{"formula": "Pt2TiO6", "sg": "No. 136", "case": "temperature: 300", "xc": "hybrid DFT (HSE06)", "lattice thermal conductivity along c at 300 K by the Boltzmann equation in HSE06 [W/(m K)]": 40.56}
{"formula": "TiGeO4", "sg": "No. 65", "case": "temperature: 300", "xc": "hybrid DFT (HSE06)", "lattice thermal conductivity along c at 300 K by the Boltzmann equation in HSE06 [W/(m K)]": 27.17}